Computed values

Cl at the Σ9 (221)[1-10] symmetric tilt grain boundary in fcc Cu, substituting for Cu, 5.21 solute atoms per nm²; LAK + Landauer transport (remark: the same calculation in r2SCAN missed its lab check on pure metals' clean boundaries; the solute changed the boundary's structure); added area-specific resistance vs. the undoped boundary: 0.742 fΩ m²; area-specific resistance: 0.995 fΩ m²; average probability of electron reflection: 53.1 %; area-normalized Landauer conductance: 0.5337 ×10¹⁵ S/m²
clean (111) surface of iridium, Cl atom (in BCl2; bonded to B, and to Ir of the surface) of reacted BCl3 (split into BCl2 (on Ir) and Cl (on Ir)), surface concentration Γ = 0.98 nm⁻²; r2SCAN+rVV10 (remark: other products may be lower); d_Cl-B: 1.87 Å; distance from adsorbate Cl to the bonded surface Ir atom: 2.51 Å; vertical position with respect to the top non-H surface atom prior to adsorption: 2.5 Å
isolated neutral In–Hg atom pair, lowest state identified, atoms colliding head-on, vs. initial relative kinetic energy; scalar-relativistic r2SCAN (remark: not checked against measurements); classical turning point at 1 eV: 2.269 Å; classical turning point at 3 eV: 2.078 Å; classical turning point at 10 eV: 1.822 Å; classical turning point at 30 eV: 1.568 Å; classical turning point at 100 eV: 1.283 Å; classical turning point at 300 eV: 1.022 Å
layered hexagonal (held flat) GaN with In on 33.3% of the cation sites, clamped to the wurtzite phase's (0001) plane at -3% biaxial strain, one quasi-random Ga32In16N48 cell; r2SCAN+rVV10; effective coordination number (ECN) of Ga: 3.2; mean bond distance of Ga to its bonded neighbours: 1.861 Å; effective coordination number (ECN) of In: 3.7; mean bond distance of In to its bonded neighbours: 2.097 Å; effective coordination number (ECN) of N: 3.0; mean bond distance of N to its bonded neighbours: 1.908 Å